First-principles data

r2SCAN+rVV10 gives one CH4 molecule in non-crystalline SiO2 with 1 mol of OH per 6 mol of Si (simulation cell Si36O75H6) (transition state at a single cell's bottleneck: centre to nearest atom of the empty glass 2.1 Å, ring composition 7 Si and 7 O, shortest guest–glass separation H···O 2.04 Å) (remark: the glass is a bond-switching model; counted from a lower form of the glass; a lower path may be missing) a harmonic wavenumber of the guest with the glass held still (7th highest mode) of 1360 cm-1, a harmonic wavenumber of the guest with the glass held still (8th highest mode) of 1350 cm-1, a harmonic wavenumber of the guest with the glass held still (9th highest mode) of 1340 cm-1, a harmonic wavenumber of the guest with the glass held still (10th highest mode) of 600 cm-1, a harmonic wavenumber of the guest with the glass held still (11th highest mode) of 440 cm-1 and a harmonic wavenumber of the guest with the glass held still (12th highest mode) of 370 cm-1.
r2SCAN+rVV10 predicts that one NH3 molecule in SiO2 in a low-density amorphous state (static geometry at the minimum-energy site of one simulation cell, centre 2.45 Å from the closest atom of the guest-free glass, closest contact N···Si = 2.00 Å) (remark: the glass is a bond-switching model) has a harmonic wavenumber of the guest with the glass held still (7th highest mode) of 770 cm-1, a harmonic wavenumber of the guest with the glass held still (8th highest mode) of 750 cm-1, a harmonic wavenumber of the guest with the glass held still (9th highest mode) of 380 cm-1, a harmonic wavenumber of the guest with the glass held still (10th highest mode) of 220 cm-1, a harmonic wavenumber of the guest with the glass held still (11th highest mode) of 200 cm-1 and a harmonic wavenumber of the guest with the glass held still (12th highest mode) of 170 cm-1.
r2SCAN+rVV10 predicts that one CO molecule in organosilica glass (SiCOH) with equimolar CH3 and Si (model composition Si22C22O33H66) (static geometry at the minimum-energy site of one simulation cell, centre 2.07 Å from the closest atom of the guest-free glass, closest contact O···H = 2.52 Å) (remark: the glass is a bond-switching model) has a harmonic wavenumber of the guest with the glass held still (highest mode) of 2180 cm-1, a harmonic wavenumber of the guest with the glass held still (2nd highest mode) of 120 cm-1, a harmonic wavenumber of the guest with the glass held still (3rd highest mode) of 110 cm-1, a harmonic wavenumber of the guest with the glass held still (4th highest mode) of 90 cm-1, a harmonic wavenumber of the guest with the glass held still (5th highest mode) of 80 cm-1 and a harmonic wavenumber of the guest with the glass held still (6th highest mode) of 50 cm-1.
r2SCAN+rVV10 gives one CH4 molecule in hydrogenated a-C containing 36 atom % H (C96H54 supercell) (TS structure, migration bottleneck in one model cell, d(center–nearest atom) = 1.52 Å in the pristine glass, shortest contact r(H···H) = 1.38 Å) (remark: the glass is a bond-switching model) a harmonic wavenumber of the guest with the glass held still (13th highest mode) of 490 cm-1 and a harmonic wavenumber of the guest with the glass held still (14th highest mode) of 360 cm-1.
r2SCAN+rVV10 gives one Ar atom in organosilica glass (SiCOH) with Si:CH3 = 3:2 (model composition Si27C18O45H54) (saddle point at a single cell's diffusion bottleneck, whose center is 1.54 Å from the closest atom of the guest-free glass, closest contact d(Ar–H) = 2.60 Å) (remark: the glass is a bond-switching model) a harmonic wavenumber of the guest with the glass held still (highest mode) of 130 cm-1 and a harmonic wavenumber of the guest with the glass held still (2nd highest mode) of 100 cm-1.
r2SCAN+rVV10 predicts that one Ar atom in fluorosilicate glass (SiOF) with 7% F (modelled as Si36F8O68) (at one cell's lowest site, centred 3.15 Å from the nearest atom of the undisturbed glass, closest contact Ar to F 3.17 Å, at rest) (remark: the glass is a bond-switching model) has a harmonic wavenumber of the guest with the glass held still (highest mode) of 70 cm-1, a harmonic wavenumber of the guest with the glass held still (2nd highest mode) of 60 cm-1 and a harmonic wavenumber of the guest with the glass held still (3rd highest mode) of 30 cm-1.
r2SCAN+rVV10 predicts that one NH3 molecule in amorphous Si40O40N18C10H14 cell representing SiOCN with 11 at.% H (TS geometry, bottleneck site of one supercell, within a ring formed by 7 Si, 2 N and 5 O atoms, centred 1.31 Å from the closest atom of the undistorted network, shortest contact H···O = 1.53 Å) (remark: the glass is a bond-switching model) has a harmonic wavenumber of the guest with the glass held still (7th highest mode) of 950 cm-1, a harmonic wavenumber of the guest with the glass held still (8th highest mode) of 750 cm-1, a harmonic wavenumber of the guest with the glass held still (9th highest mode) of 590 cm-1, a harmonic wavenumber of the guest with the glass held still (10th highest mode) of 440 cm-1 and a harmonic wavenumber of the guest with the glass held still (11th highest mode) of 240 cm-1.
r2SCAN+rVV10 gives one CO2 molecule in silicon (amorphous, hydrogenated, 10 at.% H, cell formula H12Si108) (static geometry at the minimum-energy site of one simulation cell, centre 2.53 Å from the closest atom of the guest-free glass, closest contact O···H = 2.52 Å) (remark: a learned potential made the glass; for the intact gas, which may also react with the glass) a harmonic wavenumber of the guest with the glass held still (highest mode) of 2400 cm-1, a harmonic wavenumber of the guest with the glass held still (2nd highest mode) of 1350 cm-1, a harmonic wavenumber of the guest with the glass held still (3rd highest mode) of 610 cm-1, a harmonic wavenumber of the guest with the glass held still (4th highest mode) of 600 cm-1, a harmonic wavenumber of the guest with the glass held still (5th highest mode) of 140 cm-1 and a harmonic wavenumber of the guest with the glass held still (6th highest mode) of 100 cm-1.
r2SCAN+rVV10 predicts that one triplet O2 molecule in hydrogenated amorphous silicon carbonitride (SiCN:H) with 21% H (modelled as Si46N32C26H28) (at one cell's lowest site, centred 2.15 Å from the nearest atom of the undisturbed glass, closest contact O to H 2.10 Å, at rest) (remark: the glass is a bond-switching model; the search can miss sites where the gas takes an electron or reacts; for the intact gas, which may also react with the glass) has a harmonic wavenumber of the guest with the glass held still (highest mode) of 1480 cm-1, a harmonic wavenumber of the guest with the glass held still (2nd highest mode) of 170 cm-1, a harmonic wavenumber of the guest with the glass held still (3rd highest mode) of 150 cm-1, a harmonic wavenumber of the guest with the glass held still (4th highest mode) of 120 cm-1, a harmonic wavenumber of the guest with the glass held still (5th highest mode) of 100 cm-1 and a harmonic wavenumber of the guest with the glass held still (6th highest mode) of 90 cm-1.
r2SCAN+rVV10 predicts that one Ar atom in glassy Si2N2O (static geometry at the minimum-energy site of one simulation cell, centre 2.65 Å from the closest atom of the guest-free glass, closest contact Ar···N = 2.79 Å) (remark: a learned potential made the glass; bonds of the glass change; counted from a lower form of the glass) has a harmonic wavenumber of the guest with the glass held still (highest mode) of 180 cm-1, a harmonic wavenumber of the guest with the glass held still (2nd highest mode) of 140 cm-1 and a harmonic wavenumber of the guest with the glass held still (3rd highest mode) of 90 cm-1.
r2SCAN+rVV10 predicts that one CH4 molecule in P-doped silica glass (PSG, atomic P/Si = 1/8, Si32P4O74 supercell) (saddle point at a single cell's diffusion bottleneck, whose center is 2.08 Å from the closest atom of the guest-free glass, closest contact d(H–O) = 2.08 Å) (remark: the glass is a bond-switching model) has a harmonic wavenumber of the guest with the glass held still (13th highest mode) of 230 cm-1 and a harmonic wavenumber of the guest with the glass held still (14th highest mode) of 180 cm-1.
r2SCAN+rVV10 predicts that one He atom in glassy Si4O5N2 (static geometry at the minimum-energy site of one simulation cell, centre 2.92 Å from the closest atom of the guest-free glass, closest contact He···O = 2.93 Å) (remark: a learned potential made the glass) has a harmonic wavenumber of the guest with the glass held still (highest mode) of 110 cm-1.